r2SCAN shifted to the HSE06 gap gives CuAsSe2 (Pna21) a n_∞ of 3.85, an ion-clamped dielectric constant of 14.8, a refractive index at 589 nm of 3.67, an optical birefringence (λ → ∞) of 0.915, a birefringence at 589 nm of 0.648 and an E_onset (direct absorption, α = 1/μm) of 0.75 eV.
r2SCAN+rVV10 shifted to the HSE06 gap predicts that C12H8N4O (Fdd2, No. 43) has a n_∞ of 1.78, an ion-clamped dielectric constant of 3.16, a refractive index at 589 nm of 1.83, an optical birefringence (λ → ∞) of 0.215, a birefringence at 589 nm of 0.243 and a V_d of 22.
r2SCAN shifted to the HSE06 gap predicts that Dy6SeO12 (R-3) has a n_∞ of 1.95, an ion-clamped dielectric constant of 3.80, a refractive index at 589 nm of 1.98, an optical birefringence (λ → ∞) of 0.005, a birefringence at 589 nm of 0.001 and a V_d of 40.
r2SCAN shifted to the HSE06 gap gives Fe2MgO6S2Sr4 (P-4m2, No. 115) a n_∞ of 2.04, an ion-clamped dielectric constant of 4.15, a refractive index at 589 nm of 2.11, an optical birefringence (λ → ∞) of 0.085, a birefringence at 589 nm of 0.116 and a V_d of 19.
r2SCAN shifted to the HSE06 gap predicts that rock salt FRb has a n_∞ of 1.43, an ion-clamped dielectric constant of 2.05, a refractive index at 589 nm of 1.44, a V_d of 94, an E_onset (direct absorption, α = 1/μm) of 7.79 eV and a computed onset–gap separation (E_onset − E_gap) of 0.15 eV. Experiment gives it a refractive index of 1.397 (at 589 nm) and an electronic permittivity of 1.9 (NaCl type, infrared reflectivity oscillator fit).
r2SCAN+U shifted to the HSE06 gap predicts that maxwellite-type FFeNaO4S has a n_∞ of 1.61, an ion-clamped dielectric constant of 2.58, a refractive index at 589 nm of 1.62, an optical birefringence (λ → ∞) of 0.014, a birefringence at 589 nm of 0.015 and a V_d of 65.
r2SCAN+rVV10 shifted to the HSE06 gap predicts that the magnesium mercury selenide MgHgSe2 (P21/m, No. 11) has a n_∞ of 2.80, an ion-clamped dielectric constant of 7.81, a refractive index at 589 nm of 3.21, an optical birefringence (λ → ∞) of 0.834, a birefringence at 589 nm of 1.352 and an E_onset (direct absorption, α = 1/μm) of 1.42 eV.
r2SCAN+rVV10 shifted to the HSE06 gap gives the cesium manganese tin sulfide Cs2MnSnS4 (Fddd, No. 70) a n_∞ of 2.00, an ion-clamped dielectric constant of 3.98, a refractive index at 589 nm of 2.07, an optical birefringence (λ → ∞) of 0.108, a birefringence at 589 nm of 0.123 and a V_d of 19.
r2SCAN shifted to the HSE06 gap predicts that InVO4 (I41/amd) has a n_∞ of 2.12, an ion-clamped dielectric constant of 4.48, a refractive index at 589 nm of 2.18, an optical birefringence (λ → ∞) of 0.146, a birefringence at 589 nm of 0.159 and a V_d of 24.
r2SCAN+U+rVV10 shifted to the HSE06 gap gives the thallium iron bromide TlFeBr5 (P-1, No. 2) a n_∞ of 2.11, an ion-clamped dielectric constant of 4.44, a refractive index at 589 nm of 2.39, an optical birefringence (λ → ∞) of 0.254, a birefringence at 589 nm of 0.426 and an E_onset (direct absorption, α = 1/μm) of 2.29 eV.
r2SCAN shifted to the HSE06 gap predicts that the rubidium potassium yttrium fluoride Rb2KYF6 (Fm-3m, No. 225) has a n_∞ of 1.41, an ion-clamped dielectric constant of 1.99, a refractive index at 589 nm of 1.42, a V_d of 95, an E_onset (direct absorption, α = 1/μm) of 8.32 eV and a computed onset–gap separation (E_onset − E_gap) of 0.08 eV.
r2SCAN+rVV10 shifted to the HSE06 gap predicts that C17H11MnN5S2 (C2/c, No. 15) has a n_∞ of 1.85, an ion-clamped dielectric constant of 3.44, a refractive index at 589 nm of 1.92, an optical birefringence (λ → ∞) of 0.350, a birefringence at 589 nm of 0.393 and an E_onset (direct absorption, α = 1/μm) of 3.51 eV.
r2SCAN shifted to the HSE06 gap predicts that F12OTl2Zr3 (R-3m, No. 166) has a n_∞ of 1.73, an ion-clamped dielectric constant of 2.98, a refractive index at 589 nm of 1.75, an optical birefringence (λ → ∞) of 0.014, a birefringence at 589 nm of 0.015 and a V_d of 47.
r2SCAN shifted to the HSE06 gap predicts that the strontium bismuth oxide Sr4Bi6O19 (I23, No. 197) has a n_∞ of 2.08, an ion-clamped dielectric constant of 4.31, a refractive index at 589 nm of 2.19, an E_onset (direct absorption, α = 1/μm) of 2.59 eV, a computed onset–gap separation (E_onset − E_gap) of 1.06 eV and an E_onset (direct absorption, α = 10/μm) of 3.25 eV.
r2SCAN shifted to the HSE06 gap predicts that the sodium indium sulfide Na5InS4 (P21/m, No. 11) has a n_∞ of 1.97, an ion-clamped dielectric constant of 3.89, a refractive index at 589 nm of 2.06, an optical birefringence (λ → ∞) of 0.022, a birefringence at 589 nm of 0.033 and a V_d of 14.
r2SCAN+rVV10 shifted to the HSE06 gap gives AsBa2N2 (C2/m, No. 12) a n_∞ of 3.02, an ion-clamped dielectric constant of 9.13, a refractive index at 589 nm of 3.03, an optical birefringence (λ → ∞) of 0.499, a birefringence at 589 nm of 1.454 and an E_onset (direct absorption, α = 1/μm) of 1.28 eV.
r2SCAN+rVV10 shifted to the HSE06 gap gives the francium potassium selenide FrKSe5 (Cm, No. 8) a n_∞ of 2.51, an ion-clamped dielectric constant of 6.28, a refractive index at 589 nm of 3.17, an optical birefringence (λ → ∞) of 0.378, a birefringence at 589 nm of 0.761 and an E_onset (direct absorption, α = 1/μm) of 1.98 eV.
r2SCAN+U shifted to the HSE06 gap gives CoV3(PO4)4 (P1) a n_∞ of 1.97, an ion-clamped dielectric constant of 3.87, a refractive index at 589 nm of 1.67, an optical birefringence (λ → ∞) of 0.156, a birefringence at 589 nm of 0.684 and an E_onset (direct absorption, α = 1/μm) of 1.73 eV.
r2SCAN shifted to the HSE06 gap gives the rubidium potassium zinc fluoride Rb2KZn2F7 (I4/mmm, No. 139) a n_∞ of 1.47, an ion-clamped dielectric constant of 2.17, a refractive index at 589 nm of 1.48, an optical birefringence (λ → ∞) of 0.000, a birefringence at 589 nm of 0.000 and a V_d of 96.
r2SCAN+rVV10 shifted to the HSE06 gap predicts that the platinum sulfide PtS2 (P63mc, No. 186) has a n_∞ of 3.47, an ion-clamped dielectric constant of 12.1, a refractive index at 589 nm of 4.45, an optical birefringence (λ → ∞) of 0.567, a birefringence at 589 nm of 0.648 and an E_onset (direct absorption, α = 1/μm) of 1.92 eV.
r2SCAN shifted to the HSE06 gap gives the strontium plutonium oxide SrPu2O8 (C2/m, No. 12) a n_∞ of 2.13, an ion-clamped dielectric constant of 4.54, a refractive index at 589 nm of 2.29, an optical birefringence (λ → ∞) of 0.476, a birefringence at 589 nm of 0.662 and an E_onset (direct absorption, α = 1/μm) of 2.73 eV.
r2SCAN+U shifted to the HSE06 gap gives the lithium manganese oxide Li4Mn3O7 (P-1, No. 2) a n_∞ of 2.12, an ion-clamped dielectric constant of 4.50, a refractive index at 589 nm of 2.21, an optical birefringence (λ → ∞) of 0.235, a birefringence at 589 nm of 0.262 and a V_d of 17.
r2SCAN shifted to the HSE06 gap gives Al4Si2O8(OH)F3 (Pc) a n_∞ of 1.60, an ion-clamped dielectric constant of 2.55, a refractive index at 589 nm of 1.61, an optical birefringence (λ → ∞) of 0.015, a birefringence at 589 nm of 0.015 and a V_d of 100.
r2SCAN+rVV10 shifted to the HSE06 gap predicts that Rb3SeTe (P-6, No. 174) has a n_∞ of 1.96, an ion-clamped dielectric constant of 3.86, a refractive index at 589 nm of 2.08, an optical birefringence (λ → ∞) of 0.162, a birefringence at 589 nm of 0.201 and an E_onset (direct absorption, α = 1/μm) of 3.26 eV.